At the PBE0-D3(BJ)//ωB97X-D3(BJ) level, the gas-phase ion-pair formation e⁻ + GeF(OH) → GeF⁺ + OH⁻ + e⁻ (remark: not checked against measurements) shows a thermodynamic energy threshold E_thr at 0 K of 10.48 eV.
According to HSE06+rVV10 on r2SCAN+rVV10 geometries, Mn (single atom) / free-standing pristine 1L 1H-MoSe₂ (where it lands, in a periodic sheet of 81 atoms) has a highest occupied molecular orbital (HOMO) energy with respect to the vacuum on the atom's side of the sheet of -4.25 eV and an energy of the lowest unoccupied state referenced to the atom-side vacuum level of -3.75 eV.
According to ωB97X-D3(BJ), gaseous CuF(OH)⁻ (singlet, anion of: fluoro(hydroxo)copper) has a zero-point energy correction of 0.370 eV.
At the LAK on r2SCAN geometries level, a Ga atom (bonded to 4 O; 3.92 Å from the defect) at an O vacancy holding one H (charge +1; as H on metal; the missing O was bonded to 3 In and 1 Ga; nearest metals In at 2.2 Å, In at 2.2 Å, In at 2.3 Å, Ga at 2.4 Å and In at 3.1 Å) in amorphous In-Ga-Zn oxide (In:Ga:Zn = 4:1:1) (remark: such values missed their lab check; a learned potential made the glass) shows a nuclear quadrupole coupling constant C_Q of ⁷¹Ga of 14.0 MHz.
At the PBEsol ΔSCF on r2SCAN+rVV10 geometries level, a surface O atom (bonded to 3 Ge; 1.2 Å below the surface's top heavy atom; one of 12 alike) of bare (110) surface of rutile GeO₂ (remark: its lab check passed, but had no case like this) shows an O 1s CEBE (vs. vacuum, calibrated to one measured line) of 538.43 eV and an oxygen 1s core-electron binding energy shift (ΔCEBE) from the same level in the substrate of 0.50 eV.
According to B3LYP-D4/C-PCM with no outer waters, the [Fe(C₆H₅N₃)(H₂O)₅]2+ cation in aqueous media (octahedral, quintet, ligand bound by 1 ring N, protonated at ring N; ligand, in any protonation state: benzotriazole) has an O–H bond length for the most positively charged H of 0.971 angstrom, a ZPVE of 604.8 kJ mol⁻¹ and a coordination number of iron of 6.
According to dielectric-dependent range-separated hybrid r2SCAN, Ga adatom on a freestanding GaSe monolayer has a stable defect charge q (E_F = midgap) of 1 e, a most positive stable charge state of 1 e and a q_min (stable charge states) of -1 e.
At the LAK on r2SCAN geometries level, an O atom (bonded to 1 In, 1 Ga and 2 Zn; 3.71 Å from the defect) at an O vacancy holding one H (charge -1; as H on metal; the missing O was bonded to 2 In and 1 Ga; nearest metals In at 1.8 Å, Ga at 2.1 Å, In at 2.4 Å, In at 3.5 Å and Ga at 3.5 Å) in a-InGaZnO₄ model prepared by cooling at 270 K/ps (remark: such values missed their lab check; a learned potential made the glass; it may ionize in a larger cell; metals trap two of the electrons, and in HSE06 such forms are almost never as stable as charge +1; the sign means little, as η is near 1) shows a nuclear quadrupole coupling constant C_Q of ¹⁷O of -2.35 MHz.
At the r2SCAN-D4//ωB97X-D3(BJ) level, dissociative electron capture by gaseous RhHCl₂ to give RhCl₂ + H⁻ (remark: not checked against measurements; a ground state's spin is unsure) shows a thermodynamic energy threshold E_thr at 0 K of 1.89 eV.
At the r2SCAN+rVV10 level, P42/nmc tetragonal ZrO₂:(Gd,F), Gd on 12.5% of cation sites, F on 6.25% of anion sites (stress-free, one quasi-random Zr28Gd4O60F4 cell) shows an effective coordination number of Gd of 7.7, a mean bond length around Gd of 2.340 angstrom, an effective coordination number of Zr of 6.6, a mean bond length around Zr of 2.148 angstrom, an effective coordination number of O of 3.3 and a mean bond length around O of 2.166 angstrom.
At the ωB97M-V//PBE0-D3(BJ) level, the gas-phase reaction B(NMe2)2(OiPr) → B(NMe2)2 + OiPr (remark: not checked against measurements) shows a bond-breaking enthalpy at 298 K of 542.2 kJ mol⁻¹, a ΔG (298 K, 1 bar) of 482 kJ mol⁻¹, a ΔG (500 K, 1 bar) of 439 kJ mol⁻¹ and a ΔG (700 K, 1 bar) of 397 kJ mol⁻¹.
According to ωB97M-V/SMD//B3LYP-D4, HF attack on a GeH₂(OH)-TeGeH₃ cluster representing GeTe with Ge–Te bond rupture in aqueous medium (3 further explicit waters, etchant at 1 mol/L, associative path) (remark: this method missed its lab check) has an electronic energy change on forming the reactant complex from the isolated reactants of -35.5 kJ mol⁻¹, an electronic energy change from the isolated reactants to the first TS (germanium–fluorine bond formation and 2 hydrogen transfers) of 6.6 kJ mol⁻¹, an E_elec rel. to isolated reactants (INT, adduct) of -4.2 kJ mol⁻¹, a ΔE(TS2, Ge–Te cleavage) relative to separated reactants of 0.5 kJ mol⁻¹ and a ΔE_elec of the product complex vs. separated reactants of -10.1 kJ mol⁻¹.
According to rev-vdW-DF2, the reaction Rh(CH2CHCHCH2)Cp(g) + 9 NH3(g) → Rh(s) + 9 HCN(g) + 29/2 H2(g) (remark: this method missed its lab check, putting depositions too far uphill) has a ΔE_el for the reaction of 18.00 eV, a Gibbs reaction energy at 200 °C, all gases at 1 bar each of 6.07 eV, a Gibbs reaction energy at 300 °C, all gases at 1 bar each of 4.27 eV and a Gibbs reaction energy at 400 °C, all gases at 1 bar each of 2.44 eV.
According to ωB97M-V without VV10//ωB97X-D3(BJ), gaseous Mg(NMe2) (name: (dimethylamido)magnesium) (remark: not checked against measurements) has a static isotropic electronic polarizability α_iso of 13.3 Å3.
According to r2SCAN+rVV10//rev-vdW-DF2, the reaction Si2H6* + Br* → SiH3SiH2* + HBr* on Si-terminated tetragonal MoSi2(112) (remark: not checked against measurements) has a reaction energy relative to isolated adsorbed species, without coadsorbate interactions of 0.65 eV.
At the r2SCAN-D4//ωB97X-D3(BJ) level, the gas-phase DEA reaction SiFClBrI + e⁻ → SiFClI⁻ + Br (remark: not checked against measurements) shows a thermodynamic energy threshold E_thr at 0 K of 1.05 eV.